Calculated properties

| Crystal | Symmetry | Case | Method | Remark | Net spin on the atom (in its Voronoi cell) [electrons] |
|---|---|---|---|---|---|
| monoclinic HfO2 | P21/c | Nb on Hf's site next to Si on Hf's site, charge -2, spin 1/2, about C1 symmetry, nucleus: Si with 3 O at 1.65 to 1.70 Å, part of the defect, 3.71 Å from the atom with the most spin | r2SCAN on HSE06 geometries | may be spin-contaminated | -0.598 |
| 4H-silicon carbide | P63mc | pair made of S at the C position and Be at the Si position, 4H polytype, charge +1, spin 1/2, on the hexagonal site of Si and the quasi-cubic site of C, about C1 symmetry, nucleus: Si with 4 C at 1.87 to 1.89 Å, 1.87 Å from the atom with the most spin, the lower in isotropic coupling's size of 2 such | DD-PBE0 on HSE06 geometries | - | 0.003 |
| silicon-I | - | pair made of Te at a substitutional site and Al at a substitutional site, charge 0, spin 1/2, about C3v symmetry, nucleus: Si with 3 Si at 2.34 Å and 1 Te at 2.62 Å, with the most spin, mean of 3 alike | DD-PBE0 on HSE06 geometries | the cell is far too small for this state | 0.079 |